compound; space group; system; method; remark; result
β-Na₂CuP₂O₇(1 0 0) surface; -; Na-terminated, with O beneath, from the bulk band edges; DFT (r2SCAN); -; electron affinity 3.47 eV
tetragonal BaAu₂Se₂ (barium gold selenide); No. 141; (0 0 1) facet, terminated by half a layer of Au, with Se beneath, from the bulk band edges; hybrid DFT (HSE06); -; ionization potential 5.03 eV
beta-Si3N4; P63/m; Ge on Si's site next to interstitial O; hybrid DFT (HSE06); "the host may rearrange around Ge_Si–O_i(-2); shallow levels aren't counted"; lowest stable charge -2 e
monoclinic NaMnGe₂O₆(1 1 0) surface; No. 15; O-terminated, with MnO beneath, from the bulk band edges; hybrid DFT (HSE06); -; electron affinity 4.29 eV
monoclinic CdSO₄·H₂O; No. 14; carbon-on-oxygen substitution (CO), site 4e at 0.11 0.74 0.61; r2SCAN with HSE06 band edges; -; "unpaired electrons (charge +2) 0.00; unpaired electrons (charge +1) 1; unpaired electrons (charge 0) 0.00; unpaired electrons (charge -1) 1; unpaired electrons (charge -2) 0.00"
tetragonal Ag₅(PO₄)Te(1 0 0) surface; No. 129; terminated by 2 Ag, with O beneath, from the bulk band edges; hybrid DFT (HSE06); -; electron affinity 3.85 eV
tetragonal CaAg₂O₄ (calcium silver oxide); No. 88; calcium-site vacancy (VCa), in equilibrium with the phases into which the crystal would decompose; r2SCAN with HSE06 band edges; -; formation energy with Fermi level at valence band top (charge -2) 8.15 eV
BaCaCuAl; R3m; -; r2SCAN+rVV10; -; site moments (Ba) 0.10 μB
Cr₀.₀₈₃Bi₁.₉₁₇S₃; No. 1; chemically disordered alloy; r2SCAN+rVV10; The cell didn't keep the structure that is given, since its atoms moved up to 1.2 Å from their sites, so its values are those of a distorted form; volume 26.3 Å³ per atom
α-Al2O3; R-3c; N on O's site next to Si on Al's site; PBE0; N_O–Si_Al(+4) may not be converged; binding energy (positive if they attract) (N_O(+3) + Si_Al(+1) → N_O–Si_Al(+4)) -1.03 eV
orthorhombic ordered Cd₀.₂₅Zn₀.₇₅O; No. 31; indium-on-cadmium substitution (InCd), in the growth that favours it most; r2SCAN with HSE06 band edges; further charges may be stable; "formation energy with Fermi level at valence band top (charge +1) -1.92 eV; formation energy with Fermi level at valence band top (charge 0) 0.04 eV"
hexagonal intermetallic ZrAuGa(101̄1) surface; No. 187; terminated by half a layer of Au, with Zr beneath; DFT (r2SCAN); -; work function 3.99 eV
monoclinic Ge₂SiS₄; No. 14; fluorine-on-sulfur substitution (FS), site 4e at 0.25 0.54 0.41, in the growth that favours it most; r2SCAN+rVV10 with HSE06 band edges; further charges may be stable; formation energy with Fermi level in mid gap 0.88 eV
Ca3IrO6; P21/c; (001) surface, ending in O over O and CaIr, from the bulk band edges; hybrid DFT (HSE06); -; electron affinity 4.20 eV
orthorhombic rubidium hydroxide(1 3 0) surface; No. 36; RbH-terminated, with O beneath, from the bulk band edges; DFT (r2SCAN); -; electron affinity -0.82 eV
orthorhombic intermetallic LaCoAl₄(0 0 1) surface; No. 51; La-terminated, with 2 Al beneath; DFT (r2SCAN); -; tensile surface stress averaged over directions 1.1 N/m
O1-nickel dioxide; -; hydrogen interstitial (Hᵢ); hybrid DFT (HSE06); further charges may be stable; "transition level above valence band (+1/0) 1.27 eV; transition level below conduction band (+1/0) 1.22 eV"
hexagonal Laves phase YOs₂(101̄1) surface; -; terminated by half a layer of Os, with YOs beneath; DFT (r2SCAN); -; outer atoms move out from slab middle (Os) -0.34 Å
tetragonal calcium tungstate; -; gadolinium-on-calcium substitution (GdCa); r2SCAN with HSE06 band edges; further charges may be stable; "zero phonon line (hole capture at charge 0) 4.44 eV; relaxation energy (hole capture at charge 0) 0.95 eV; mean phonon energy (hole capture at charge 0) 84 meV; lower bound on the Huang Rhys factor (hole capture at charge 0) 11.3; classical barrier to nonradiative capture (hole capture at charge 0) 3.19 eV; emission peak if radiative (hole capture at charge 0) 3.49 eV"
tetragonal intermetallic CaNiIn₅(1 0 0) surface; No. 123; CaNiIn₂-terminated, with 3 In beneath; DFT (r2SCAN); -; work function 3.61 eV
tetragonal Al₂SiTe; No. 122; -; r2SCAN+rVV10 with HSE06 band edges; -; "p type limit above valence band 0.49 eV; n type limit below conduction band 0.02 eV"
orthorhombic LiLa₄NiO₈ (lithium lanthanum nickel oxide); No. 65; (1 1 0) facet, terminated by half a layer of Li, with La beneath, from the bulk band edges; r2SCAN+U; -; ionization potential 3.77 eV
orthorhombic CaAgVO₄ (calcium silver vanadium oxide); No. 62; (0 0 1) facet, terminated by half a layer of O, with half a layer of O, Ag, V, 2 O, Ca, Ca, 2 O, V, Ag and 2 O beneath; DFT (r2SCAN); -; tensile surface stress averaged over directions 1.1 N/m
copper molybdate-III(1 0 1) surface; -; O-terminated, with O beneath, from the bulk band edges; DFT (r2SCAN); -; electron affinity 6.68 eV